Calculated properties

crystal & space group & system & method & remark & result \\
\hline
Pb2ZrTiO6 & R3m & In on Pb's site, on the 3a site with 9 O neighbours at a mean 2.77 Å & HSE & not checked against measurements & highest stable charge 1 e; lowest stable charge -1 e \\
InGaZnO4 (IGZO) & No. 10 & Si dopant on a Ga site, Ga and Zn ordered in rows, charge +1, Cs symmetry, local vibrational mode: the 2nd highest of 4 & HSE06 at r²SCAN's lattice & its lab check passed, but had no case like this & harmonic wavenumber 856 cm-1 \\
elementary step CH3OH* → CH2OH* + H* on CH2CHCH2-covered Mo(110) with 2.7 preadsorbed CH2CHCH2 per nm² & - & simulation cell of 1.12 nm² in the surface plane & RPBE//rev-vdW-DF2 & - & activation barrier from the adsorbed reactant 0.94 eV; reverse activation barrier from the separately adsorbed products 1.01 eV; energy of the transition state less that on the clean surface, both relative to the gas 0.34 eV \\
Ru(cyclo[CH2CHCHCHCHCH])(cymene) adsorbed on Ru(0001) & - & cymene: p-cymene & r²SCAN+rVV10//rev-vdW-DF2 & the same calculation in rev-vdW-DF2 missed its lab check & formation energy (against Ru(s), CH4(g) and H2(g)) 13.40 eV \\
(10-14)[1-210] STGB in hcp Ti & - & - & r²SCAN & r2SCAN puts another bulk phase lower; may depend on the cell's size & radius of the largest interstitial hole, to the nearest nucleus 2.28 Å \\
a-SiO2 (4.1 OH/nm²) & - & reaction [C11H19O2]* + MoCl5 → Cl* + [C11H19O2]MoCl4 at a full inhibitor layer of 2,2,6,6-tetramethyl-3,5-heptanedione (enol) (bound by Hthd + OH* → C11H19O2* + H2O; 1.4 per nm²), cell footprint 1.45 nm², gas pressure set to 10 Pa & transition-state theory on r²SCAN+rVV10 & not checked against measurements; from a constrained structure, not a true saddle; one patch of a glass that a learned potential made; the reference layer relaxed to a lower form; the slab has a lower form; with estimated vibrations & log10 of the prefactor of the reaction from the adsorbed state in s⁻¹ (400 °C) 11.1; log10 of the rate constant of the reaction from the adsorbed state in s⁻¹ (400 °C) -17.7 \\
atomic Cl adsorbed on Si-terminated hexagonal MoSi2(10-11) & - & - & detailed balance with unit sticking on rev-vdW-DF2 & this method missed its lab check on binding energies & log10 of the desorption rate constant in s⁻¹ (200 °C) -23.3; log10 of the desorption rate constant in s⁻¹ (300 °C) -16.7; log10 of the desorption rate constant in s⁻¹ (400 °C) -12.1 \\
a-InGaZnO (In:Ga:Zn = 5:1:3) & - & Zn atom (bonded to 4 O; 2.94 Å from the defect) at an O vacancy holding one H (charge +1; as H on metal; the missing O was bonded to 1 Ga and 2 Zn; nearest metals Ga at 1.8 Å, Zn at 2.0 Å, Zn at 2.3 Å, Zn at 2.9 Å and Zn at 3.2 Å) & r²SCAN & such values missed their lab check; a learned potential made the glass & quadrupole coupling C_Q of ⁶⁷Zn 24.8 MHz; field-gradient asymmetry η 0.52 \\
dissociation of surface-bound cyclo[CH2CH2CH2CH2CH2] into cyclo[CH2CH2CH2CH2CH]* and H* on Al3Ti(110) terminated by Al & - & - & RPBE//rev-vdW-DF2 & the reactant is unbound in this method, so this means little & activation barrier from the adsorbed reactant 1.76 eV \\
clean (111) surface of copper & - & reaction Ru(dmbd)(CO)3 → Ru(dmbd)(CO)2* + CO* (Ru(dmbd)(CO)3 = tricarbonyl(2,3-dimethylbutadiene)ruthenium) at a full inhibitor layer of butylphosphonic acid (bound by BuPO3H2 → PC4H10O3* + ½ H2; 5.4 per nm²), less one molecule per cell,, lateral cell area: 1.48 nm² & rev-vdW-DF2//r²SCAN+rVV10 & not checked against measurements; a higher saddle may lie on the way; the inhibitors move aside, over an unknown barrier; the reference layer relaxed to a lower form; the top may be a constrained point on the way into the layer & transition-state energy (relative to the separated reactants) 2.28 eV \\
diamond cubic silicon & No. 227 & complex formed by Au on a lattice site and F at an interstitial site, N↑ − N↓ equivalent to 2 μB at q = 0 and 1 μB at q = -1 & DD-r²SCAN & it has rearranged away from the named sites; the spin is unsure; such values missed their lab check & relaxation energy (charge 0, from the geometry of charge -1) 0.22 eV; relaxation energy (charge -1, from the geometry of charge 0) 0.18 eV \\
β-Si3N4(0001) with 6.0 OH and 6.0 NH per nm² & - & tricarbonyl(trimethylenemethane)ruthenium adsorbed on a full inhibitor layer of bis(dimethylamino)dimethylsilane (bound by SiMe2(NMe2)2 + H* → SiC4H12N* + C2H7N; 2.0 per nm²), less one molecule per cell,, 1.50 nm² cell & HSE06-D3(BJ)//r²SCAN+rVV10 & not checked against measurements; the slab has a lower form & molecular adsorption energy (negative if bound) -0.80 eV \\